Formula, Space group, System, Theory, Ionisation energy [eV]
orthorhombic hafnium dioxide(001), "Pbca, no. 61", 5.0 Å film, DFT (PBEsol), 7.37